## F/Al(111) at a coverage of 1.2 atoms/nm², recoil ejection of AlF from the surface, 0.83 nm² cell, 0 K, one simulation of a 2.57 eV kick along the outward normal to the whole AlF unit, which is anchored by 6 Al-Al bonds and whose Al sits 1.69 Å below the top atom
r²SCAN molecular dynamics results
local moment μ(AlF) (within atomic spheres, t = 16.17 fs): 0.00 μ_B
local moment μ(AlF) (within atomic spheres, t = 33.45 fs): 0.00 μ_B
local moment μ(AlF) (within atomic spheres, t = 52.62 fs): 0.00 μ_B
local moment μ(AlF) (within atomic spheres, t = 75.51 fs): 0.00 μ_B
local moment μ(AlF) (within atomic spheres, t = 108.2 fs): 0.00 μ_B
local moment μ(AlF) (within atomic spheres, t = 157.23 fs): 0.00 μ_B